DFT results

At the r²SCAN+rVV10 level, the band of the umbrella of CH3 bonded to C (2 modes per cell) at the reacting site after the step O-H* + Hf(MeCp)2Me(OMe) → O-Hf(MeCp)2(OMe)* + CH4 on α-cristobalite SiO2(101) surface with 4.9 single silanol groups per nm² (cell covering 1.6 square nanometres) (remark: such values missed their lab check in r2SCAN+rVV10; the product may have lower forms) shows an intensity-weighted band centre (harmonic) of 1403 cm^-1.
At the RPBE at r²SCAN's lattice level, a N interstitial (N_i) in silicon (Si) (charge 0, Cs symmetry, local vibrational mode: the 2nd highest of 4) shows a harmonic mode frequency ω (64-site supercell, Brillouin zone sampled at one point) of 735 cm^-1.
At the PBEsol level, the band of the twist of NH2 bonded to two Hf (mixed with the wag of NH2 bonded to two Hf; 4 modes per cell) on aminated monoclinic HfO2(001), with 3.8 bridging NH2 and 3.8 bridging OH per nm² (cell covering 1.1 square nanometres) (remark: such values missed their lab check in r2SCAN+rVV10) shows an intensity-weighted band centre (harmonic) of 666 cm^-1.
At the r²SCAN+rVV10 level, the band of the bend of CH bonded to two C and Hf (the 5th highest in wavenumber of 5 such; 3 modes per cell) at the reacting site after the step N-H* + HfCp(NMe2)3 → N-Hf(C5H5)(NMe2)2* + HNMe2 on β-Si3N4(0001) with NH2 and NH coverages of 6.0 and 6.0 nm⁻² (cell covering 1.5 square nanometres) (remark: such values missed their lab check in r2SCAN+rVV10; the product may have lower forms) shows an intensity-weighted band centre (harmonic) of 816 cm^-1 and a vibrational wavenumber in the harmonic approximation with hydrogen exchanged for deuterium of 626 cm^-1.